First-principles data

According to HSE, Be on Al's site in YAl3N4 in Cm (an ordered alloy, on the 2a site with 4 N neighbours at a mean 1.92 Å) (remark: this charge state isn't settled) has a nearest-neighbor Be-N distance (charge state +3) of 1.63 Å, a displacement of Be from the lattice site in charge state +3 of 0.44 Å, a nearest-neighbor Be-N distance (charge state +2) of 1.65 Å, a displacement of Be from the lattice site in charge state +2 of 0.36 Å, a nearest-neighbor Be-N distance (charge state 0) of 1.65 Å and a displacement of Be from the lattice site in charge state 0 of 1.04 Å. At the DD-RSH-CAM level, Be substituting for Al (BeAl) in ordered Ga0.125Al0.875N in Cm (ordered alloy, Wyckoff position 4b, coordinated by 4 N at an average distance of 1.89 Å) shows a nearest-neighbor Be-N distance (charge state +1) of 1.57 Å and a displacement of Be from the lattice site in charge state +1 of 0.63 Å.